Computed values

| crystal | space group | method | result |
|---|---|---|---|
| C6H4BrNO2Pb | C2/c, no. 15 | r2SCAN+rVV10 | number of electrons in occupied 2p states per N atom 3.5; band center ε_2p − E_VBM of occupied N states -4.51 eV; number of electrons in occupied 1s states per H atom 0.7; band center ε_1s − E_VBM of occupied H states -5.87 eV; number of electrons in occupied 6s states per Pb atom 1.9; band center ε_6s − E_VBM of occupied Pb states -5.77 eV |
| Cu3S2F2 | P2_1/c, no. 14 | r2SCAN | number of electrons in occupied 3d states per Cu atom 9.4; Cu 3d-band center vs. E_F (occupied states) -2.61 eV; number of electrons in occupied 3p states per S atom 4.7; S 3p-band center vs. E_F (occupied states) -3.58 eV; number of electrons in occupied 2p states per F atom 5.7; F 2p-band center vs. E_F (occupied states) -5.19 eV |